Calculated properties

DFT-PBEsol run on tetragonal tin scandium tantalum oxide (Sn2ScTaO6) (P4/mmm, no. 123) finished: mean electron effective mass = 0.23 electron masses
PBE+D3(BJ) run on HfZrSe3S3 (Pm) (remark: doubtful: the gap is so narrow that the bands may be inverted) finished: mean electron effective mass = 0.30 electron masses
PBE+D3(BJ) run on orthorhombic tungsten molybdenum sulfide (WMo3S8) (Pmm2, no. 25), +1% equibiaxial strain in (010) (remark: doubtful) finished: mean electron effective mass = 0.70 electron masses
DFT-PBEsol run on orthorhombic HfPN3 (Amm2, no. 38) finished: mean electron effective mass = 0.52 electron masses
rev-vdW-DF2 run on tetragonal Zn2STe (P-4m2, no. 115), (110) biaxial strain, ε∥ = -2.25%, ε⊥ = 0 finished: mean electron effective mass = 0.11 electron masses
DFT-PBE run on rhombohedral lithium bismuth niobium oxide (Li2BiNbO6) (R3, no. 146), (10-10) biaxial strain, ε∥ = +2%, ε⊥ = 0 (remark: doubtful) finished: mean electron effective mass = 0.82 electron masses
GFN1-xTB (tight binding) run on trigonal MoSeS (P-3m1, no. 164), (0001) biaxial strain, ε∥ = +1.6%, ε⊥ = 0 (remark: doubtful: it relaxed to a cell whose proportions differ from the given one's by over 8%) finished: mean electron effective mass = 0.79 electron masses
DFT-PBEsol run on monoclinic Bi5Sb3S12 (Pm, no. 6) finished: mean electron effective mass = 0.54 electron masses
DFT-r2SCAN run on orthorhombic sodium lithium sulfide (Na5LiS6) (Amm2, no. 38), -0.75% equibiaxial strain in (001) finished: mean electron effective mass = 0.37 electron masses
DFT-r2SCAN run on CsCl-type CsAu finished: mean electron effective mass = 0.26 electron masses
DFT-PBE run on tetragonal zirconium titanium oxide (ZrTi3O8) (P-4m2, no. 115), -1.2% equibiaxial strain in (110) finished: mean electron effective mass = 0.68 electron masses
DFT-PBEsol run on rhombohedral indium aluminum phosphide (In3AlP4) (R3m, no. 160) finished: mean electron effective mass = 0.08 electron masses
DFT-r2SCAN run on orthorhombic GeSi11 (Pmm2, no. 25), under uniaxial strain of +3% in the [010] direction finished: mean electron effective mass = 0.29 electron masses
DFT-PBE run on orthorhombic tin magnesium oxide (Sn3MgO4) (Amm2, no. 38) finished: mean electron effective mass = 0.31 electron masses
DFT-PBEsol run on orthorhombic Ba3B2P4 (P2_12_12_1, no. 19) (remark: doubtful) finished: mean electron effective mass = 0.67 electron masses
DFT-PBE run on rhombohedral indium aluminum cadmium oxide (InAlCdO4) (R3m, no. 160) finished: mean electron effective mass = 0.21 electron masses
DFT-PBE run on Sc2Ga3BN6 (Cm) finished: mean electron effective mass = 0.31 electron masses
WC run on matlockite (PbFCl), (001) biaxial strain, ε∥ = +3%, ε⊥ = 0 finished: mean electron effective mass = 0.47 electron masses
DFT-PBEsol run on Pb3SnTi2O9 (Pmm2) finished: mean electron effective mass = 0.58 electron masses
DFT-r2SCAN run on antifluorite K2O (Fm-3m, no. 225) finished: mean electron effective mass = 0.41 electron masses
MS2 run on ZrGeO4 (P-4m2) finished: mean electron effective mass = 0.26 electron masses
DFT-PBE run on Mo2S3Se, sheet, -0.75% uniaxial strain along a shortest lattice vector finished: mean electron effective mass = 0.51 electron masses
RPBE run on Au2Na3Ag3Se4 (Cm) finished: mean electron effective mass = 0.41 electron masses
revTPSS run on trigonal TiSiO4 (P321, no. 150) finished: mean electron effective mass = 2.34 electron masses
DFT-PBEsol run on hexagonal indium gallium aluminum oxide (In2GaAlO6) (P-6m2, no. 187) finished: mean electron effective mass = 0.23 electron masses
PBE+D3 run on cubic cesium barium iodide (CsBaI3) (Pm-3m, no. 221) finished: mean electron effective mass = 0.38 electron masses
DFT-PBEsol run on tetragonal indium gallium phosphide (In2GaP3) (I-4m2, no. 119), -2% equibiaxial strain in (110) finished: mean electron effective mass = 0.08 electron masses
DFT-PBE run on tetragonal lanthanum lutetium aluminum oxide (LaLuAl2O6) (I-42m, no. 121) finished: mean electron effective mass = 0.73 electron masses
DFT (LDA) run on CuAu-ordered GaAlAs2 (P-4m2), -0.5% biaxial strain in the (001) plane finished: mean electron effective mass = 0.14 electron masses
DFT-PBEsol run on rhombohedral indium gallium aluminum sulfide (InGa2AlS6) (R3, no. 146) finished: mean electron effective mass = 0.11 electron masses
DFT-PBE run on rhombohedral GeSi5C5Sn (R3, no. 146), -1% equibiaxial strain in (0001) (remark: doubtful) finished: mean electron effective mass = 0.36 electron masses
TASK run on ilmenite-type MgSnO3 (R-3), at 2.5 GPa finished: mean electron effective mass = 0.39 electron masses